CCSD(T)//ωB97X-D3(BJ) predicts that the gas-phase dissociation AlMe2Et → AlMeEt + CH3 (remark: not checked against measurements) has a bond dissociation energy at 0 K of 3.52 eV.
B2GP-PLYP-D3(BJ)//ωB97X-D3(BJ) predicts that the gas-phase dissociation BMe2(SMe) → BMe2 + SMe (remark: not checked against measurements) has a bond dissociation energy at 0 K of 4.49 eV.
PBE0-D3(BJ)//ωB97X-D3(BJ) gives CH$_{2}$ClBr → CH$_{2}$Br + Cl (gas phase) (remark: not checked against measurements) a bond dissociation energy at 0 K of 3.34 eV.
ωB97M-V//ωB97X-D3(BJ) gives the gas-phase dissociation SiH2Ph → SiH2 + Ph (remark: not checked against measurements) a bond dissociation energy at 0 K of 3.15 eV.
B2GP-PLYP-D3(BJ)//ωB97X-D3(BJ) predicts that the loss of CO from TaF$_{5}$(CO) to give TaF$_{5}$ in the gas phase (remark: not checked against measurements) has a bond dissociation energy at 0 K of 0.44 eV.
PBE0-D3(BJ)//ωB97X-D3(BJ) predicts that the gas-phase dissociation MoCl4(NCMe) → MoCl3(NCMe) + Cl (NCMe: acetonitrile) (remark: not checked against measurements) has a bond dissociation energy at 0 K of 3.43 eV.
ωB97M-V//ωB97X-D3(BJ) predicts that the gas-phase dissociation HfCp → Hf + Cp (remark: not checked against measurements; an atom's spin-orbit lowering may be too small) has a bond dissociation energy at 0 K of 4.20 eV.
B2GP-PLYP-D3(BJ)//ωB97X-D3(BJ) predicts that RuH(CO) → Ru(CO) + H (gas phase) (remark: not checked against measurements) has a bond dissociation energy at 0 K of 2.73 eV.
ωB97M-V//ωB97X-D3(BJ) gives the loss of OAc from SiCl$_{3}$(OAc) to give SiCl$_{3}$ in the gas phase (remark: not checked against measurements) a bond dissociation energy at 0 K of 5.09 eV.
r2SCAN-D4//ωB97X-D3(BJ) gives the gas-phase dissociation BH(NEtMe) → B(NEtMe) + H (remark: not checked against measurements) a bond dissociation energy at 0 K of 3.26 eV.
PBE0-D3(BJ)//ωB97X-D3(BJ) predicts that BaF$_{2}$ → BaF + F (gas phase) (remark: not checked against measurements) has a bond dissociation energy at 0 K of 5.89 eV.
ωB97M-V//ωB97X-D3(BJ) gives the gas-phase dissociation Zn(OH)(acac) → Zn(acac) + OH (acac: acetylacetonato) (remark: not checked against measurements) a bond dissociation energy at 0 K of 4.21 eV.
ωB97M-V//ωB97X-D3(BJ) gives the gas-phase dissociation CoCp(CO)(N2) → CoCp(CO) + N2 (remark: not checked against measurements; a ground state's spin is unsure) a bond dissociation energy at 0 K of 0.07 eV.
CCSD(T)//ωB97X-D3(BJ) predicts that the gas-phase dissociation SnMe2(OH)2 → SnMe(OH)2 + CH3 (remark: not checked against measurements) has a bond dissociation energy at 0 K of 2.95 eV.
PBE0-D3(BJ)//ωB97X-D3(BJ) predicts that the loss of CO from Mn(CO)4 to give Mn(CO)3 in the gas phase (remark: not checked against measurements; a ground state's spin is unsure) has a bond dissociation energy at 0 K of 1.28 eV.
B2GP-PLYP-D3(BJ)//ωB97X-D3(BJ) predicts that the gas-phase dissociation SnMe(NH2) → Sn(NH2) + CH3 (remark: not checked against measurements) has a bond dissociation energy at 0 K of 2.42 eV.